Q: What does revTPSS give for interstitial H in NiZnAs (space group F-43m) (remark: in a cell of 12 atoms)?
A: The binding energy of one added H atom is -0.92 eV and the volume that one added H atom takes up is 3.2 Å³.